## cubic carbon (Fd-3m), selenium at a substitutional site, charge +1, spin 1/2, about Cs symmetry, nucleus: C with 3 C at 1.50 to 1.53 Å and 1 Se at 1.79 Å, 1.79 Å from the atom with the most spin
HSE06 results
isotropic ¹³C hyperfine coupling a: 68.1 MHz
axial ¹³C hyperfine coupling b (A∥ = a + 2b): 11.9 MHz
net spin on the atom (in its Voronoi cell): 0.104 electrons
net s spin on the atom (in its PAW sphere): 0.010 electrons
net p spin on the atom (in its PAW sphere): 0.060 electrons

## 4H-silicon carbide (P6_3mc), defect pair of a carbon-on-silicon antisite defect and a native carbon interstitial, 4H polytype, charge -1, spin 1/2, on the quasi-cubic site of Si, about Cs symmetry, nucleus: C with 1 C at 1.51 Å and 3 Si at 1.83 to 1.94 Å, 1.51 Å from the atom with the most spin
DD-PBE0 on HSE06 geometries results
isotropic ¹³C hyperfine coupling a: -20.7 MHz
axial ¹³C hyperfine coupling b (A∥ = a + 2b): 2.73 MHz
net spin on the atom (in its Voronoi cell): 0.028 electrons